Ba2AlAgO4 (space group P4/mmm, tetragonal)
functional: DFT-PBEsol
arithmetic mean of the Voigt and Reuss shear moduli: 42.95 GPa
E_VRH: 112.9 GPa
elastic tensor component C11: 157.4 GPa
elastic tensor component C12: 84.23 GPa
elastic tensor component C13: 66.04 GPa

NaGaGeSe4 (space group I-4, tetragonal)
functional: r2SCANh
computed VBM–CBM gap: 3.02 eV

WTa6 (space group I4/mmm, tetragonal), lattice fixed to that of WMo6
functional: DFT (r2SCAN)
remark: doubtful
DOS within ~0.2 eV of E_F: 0.974 states/eV per atom

Ba2HfOS3 (space group Immm, orthorhombic), (001) plane strained biaxially by +1%, remaining dimensions unchanged
functional: DFT (r2SCAN)
total energy per atom referenced to zero strain: 2.871 meV/atom
average of the two in-plane principal stresses (tension taken as positive): 2.027 GPa

Mg2AsBiO6 (space group R3, rhombohedral)
functional: DFT (r2SCAN)
θ_D from the mean sound velocity: 494.7 K

cubic perovskite KNbO3, under 12 GPa pressure
functional: LAK
remark: doubtful
direction-averaged hole mass m_h (harmonic mean): 1.511 m_e

MgHfN2 (space group P3m1, trigonal), (11-20) plane strained biaxially by -1.5%, remaining dimensions unchanged
functional: hybrid DFT (HSE06)
computed min. direct gap: 4.451 eV
average of the two in-plane principal stresses (tension taken as positive): -7.230 GPa

Co2FeAl (space group Fm-3m, cubic), +0.8% biaxial strain parallel to (110)
functional: PBEsol+DMFT
largest long-lived d-shell local moment in the paramagnetic state: 2.543 μ_B
largest instantaneous d-shell moment m_inst: 2.761 μ_B

Fe2Al (space group P-3m1, trigonal)
functional: DFT (LDA)
elastic tensor component C11: 352.0 GPa
elastic tensor component C12: 129.8 GPa
elastic tensor component C13: 76.57 GPa
elastic tensor component C33: 383.7 GPa
elastic tensor component C44: 84.13 GPa
Hill-averaged Poisson ratio: 0.292

Mg2PtAl (space group P63/mmc, hexagonal)
functional: OFR2
V/N: 17.4 Å³ per atom

InGaAs2 (space group Fd-3m)
functional: DFT-PBEsol
formation enthalpy: -0.04 eV per atom

Ga2Al4P5As (space group Cm), +2% biaxial strain in the (001) plane
functional: PET-OMAD-S+D3(BJ) (machine-learned potential)
total energy per atom referenced to zero strain: 6.763 meV/atom
average of the two in-plane principal stresses (tension taken as positive): 2.666 GPa

MgYRh2Ge2 (space group P-3m1, trigonal)
functional: hybrid DFT (HSE06)
computed VBM–CBM gap: 0.00 eV

CoZrO3 (space group R-3, rhombohedral)
functional: hybrid DFT (HSE06)
formation enthalpy: -2.69 eV per atom

CdO (space group Fm-3m), +2% biaxial strain in the (001) plane, other dimensions held
functional: DFT-PBEsol
DOS within ~0.2 eV of E_F: 0.220 states/eV per atom
Fermi velocity averaged over the Fermi surface: 2.283 10⁵ m/s
total energy per atom referenced to zero strain: 9.345 meV/atom
average of the two in-plane principal stresses (tension taken as positive): 5.682 GPa

Zn3Al3Si2TaO14 (space group P321)
functional: DFT-PBEsol
V/N: 10.6 Å³ per atom